Formula & Theory & Remark & Density [g/cm³] & Young's modulus [GPa] & Mean cationic coordination number ⟨CN⟩ & Average distance between bonded atoms [angstrom] & E_form [eV/atom] \\
\hline
a-Zr0.63Ti0.37O2 & r2SCAN+rVV10 & a learned potential made the glass & 4.927 & 132 & 6.19 & 2.068 & -3.53 \\